| Crystal | Functional | Remark | Thermochemical threshold at 0 K [eV] |
|---|---|---|---|
| gas-phase dissociative electron attachment e⁻ + GeHEt → GeEt⁻ + H | r2SCAN-D4//ωB97X-D3(BJ) | not checked against measurements | 1.81 |